amorphous Al2O3 with 7.2 OH per 100 Å² of surface, HfCl4 adsorbed on a full inhibitor layer of acetylacetone (enol) (bound by Hacac + OH* → C5H7O2* + H2O; 3.6 per nm²), less one molecule per cell,, 1.11 nm² cell | r2SCAN+rVV10 (remark: a better pose may have been missed; one patch of a glass that a learned potential made; the slab has a lower form) | net Bader charge of the adsorbed molecule -0.11 e